Calculated properties

HfTaAu intermetallic (space group P4/nmm)
functional: GGA-PBEsol
electronic DOS in a window of about ±0.2 eV centered on the Fermi energy: 0.774 states/eV per atom
Hill-averaged shear modulus GH: 68.61 GPa
polycrystalline Young's modulus (Hill): 181.6 GPa
elastic constant C11: 225.3 GPa
elastic constant C12: 135.5 GPa
elastic constant C13: 140.9 GPa

Nb2GaP (space group R-3m), on the lattice of Zr2GaP
functional: LDA
electronic DOS in a window of about ±0.2 eV centered on the Fermi energy: 0.712 states/eV per atom
mean Fermi velocity ⟨vF⟩: 3.526 10⁵ m/s

NiPt5Fe2 intermetallic (space group I4/mmm), under biaxial strain of -1.2% in the (001) plane
functional: GGA-PBEsol
electronic DOS in a window of about ±0.2 eV centered on the Fermi energy: 1.068 states/eV per atom
spin polarisation near the Fermi level: -53.56 %
highest spin magnetic moment among all atomic sites: 3.162 Bohr magnetons
E(ε) − E(0): 4.369 meV atom⁻¹
average in-plane stress (tensile positive): -4.309 GPa

CdPbPAs (space group R3m)
functional: r²SCAN
electronic DOS in a window of about ±0.2 eV centered on the Fermi energy: 0.124 states/eV per atom

hafnium tungsten titanium silicide HfWTi2Si4 (space group Pm), same cell size and shape as HfZrTi2Si4
functional: AM05
electronic DOS in a window of about ±0.2 eV centered on the Fermi energy: 0.556 states/eV per atom

epsilon-tantalum nitride (space group P-62m), at 6 GPa
functional: HSE
electronic DOS in a window of about ±0.2 eV centered on the Fermi energy: 0.065 states/eV per atom

strontium palladium silicide SrPdSi3 (space group I4mm)
functional: HSE
electronic DOS in a window of about ±0.2 eV centered on the Fermi energy: 0.281 states/eV per atom
Hill-averaged shear modulus GH: 47.85 GPa
polycrystalline Young's modulus (Hill): 122.7 GPa
elastic constant C11: 142.1 GPa
elastic constant C12: 69.69 GPa
elastic constant C13: 67.88 GPa

barium copper zinc germanide Ba2CuZnGe2 (space group P-6m2)
functional: LDA+SOC
electronic DOS in a window of about ±0.2 eV centered on the Fermi energy: 0.515 states/eV per atom